Computed values

LAK on r2SCAN geometries gives a Zn atom (bonded to 5 O; 3.52 Å from the defect) at interstitial H (charge -1; as H on metal; nearest metals Ga at 1.6 Å, Ga at 3.3 Å, Zn at 3.5 Å, Zn at 3.5 Å and Ga at 3.6 Å) in low-density amorphous InGaZnO4 (4.75 g/cm³) (remark: such values missed their lab check; a learned potential made the glass; usually not the lowest form at this charge; includes a lasting rearrangement of the glass) a ⁶⁷Zn quadrupolar coupling constant C_Q of 17.1 MHz. ωB97M-V//r2SCAN+rVV10 gives the reaction O-H* + Ru(EtCp)(NC4H4) → O-Ru(NC4H4)* + EtCpH (Ru(EtCp)(NC4H4) = (ethylcyclopentadienyl)(pyrrolyl)ruthenium) on a-SiO2 (4.1 OH/nm²) (1.45 nm² cell) (remark: r2SCAN+rVV10 missed its lab check on barriers; a lower path may exist; one patch of a glass that a learned potential made; the reference surface relaxed to a lower form; the slab has a lower form) a ΔE_TS (vs. separated reactants) of 0.59 eV.